DFT results

- amorphous SiBCN with 8% H (modelled as Si28B24N54C8H10), one CH4 molecule, at one cell's bottleneck, in a ring of 4 Si, 3 B and 7 N atoms, centred 1.54 Å from the nearest atom of the undisturbed glass, closest contact H to B 1.56 Å, at the transition state: r2SCAN+rVV10 (remark: the glass is a bond-switching model; for the intact gas, which may also react with the glass) 13th highest harmonic frequency of the guest (host atoms fixed) 450 cm^-1, 14th highest harmonic frequency of the guest (host atoms fixed) 430 cm^-1
- Ti-substituted SrTiO$_{3}$ perovskite (1 Ti replacing Sr, 1 Sr vacancy, 8-f.u. cell), 0 K clamped monodomain response, lowest-energy atomic arrangement found, zero-stress geometry in P1, axes a$_{pc}$ ≤ b$_{pc}$ ≤ c$_{pc}$: r2SCAN+rVV10 with PBEsol's Born charges and ε∞ (remark: this method missed its lab check; functionals give different space groups; the cell is polar, so this may be a frozen ferroelectric's response; omits the quantum motion that keeps real SrTiO3 non-polar) isotropic average of the static dielectric tensor 59.4, zero-frequency relative permittivity along a 96.1, static permittivity ε$_{b}$ 56.4, static permittivity parallel to the c axis 25.8
- wurtzite CdSe (P63mc), Ag on Cd's site: r2SCAN+rVV10 number of unpaired electrons (q = 0) 1, number of unpaired electrons (q = -1) 0.0
- bilayer of H-MoSTe (S-Mo-Te from the bottom) on MoSe2 sliding from AbA BcB to AbA CaC stacking, stacking sequence read from the bottom up, capital letters denote anions, lattice-matched by strain: DFT (LDA) (remark: not checked against measurements; the LDA lacks long-range dispersion) interlayer binding energy (in AbA BcB stacking) 14.79 meV/Å²
- EI fragmentation TiF$_{4}$(NH$_{3}$) + e⁻ → [NH$_{3}$]⁺ + TiF$_{4}$ + 2e⁻ (gas phase): ωB97M-V//ωB97X-D3(BJ) (remark: not checked against measurements) thermodynamic threshold energy at 0 K 10.87 eV
- Mo thermal ALD on Mo(110) with MoBr$_{4}$ as the precursor and Zn(C$_{2}$H$_{5}$)$_{2}$ as the co-reactant, doses: 10 Pa for 2 s then 100 Pa for 10 s, with 5 s purges: a mean-field microkinetic model on r2SCAN+rVV10//rev-vdW-DF2 (worse than guessing on published processes) (remark: this model missed its lab check; no growth of Mo, with solid C favoured; that may be false, as this functional puts deposition too far uphill) net number of Mo atoms deposited per unit area per cycle at 100 °C 0.00 atoms/nm², net number of Mo atoms deposited per unit area per cycle at 300 °C 0.00 atoms/nm², net number of Mo atoms deposited per unit area per cycle at 400 °C 0.00 atoms/nm²
- Cu2O(100) with 5.6 bridging OH per nm² (a model of copper's native oxide), reaction MoF6 → MoF5* + F*, 1.43 nm² cell: optB88-vdW//r2SCAN+rVV10 (remark: r2SCAN+rVV10 missed its lab check on barriers; a spin crossing wasn't calculated; a structure isn't fully relaxed; an electron probably moves on adsorption; the adsorbed molecule is an ion) activation barrier from the adsorbed state 0.89 eV
- amorphous In-Ga-O with In:Ga = 1:1, O atom (of a hydroxyl; neighbours In at 2.17 Å (which has 5 O), In at 2.34 Å (6 O), In at 2.59 Å (7 O); H at 0.980 Å; 0.98 Å from the defect) at interstitial H (charge +1; as a hydroxyl; nearest metals In at 2.7 Å, In at 2.7 Å, In at 2.9 Å, Ga at 2.9 Å and In at 3.0 Å): r2SCAN with a full core hole (remark: such values missed their lab check; a learned potential made the glass) change in oxygen K-edge X-ray absorption onset energy from that of the same atom without the defect 2.13 eV, defect-induced shift of the same atom's O K-edge absorption centroid 0.89 eV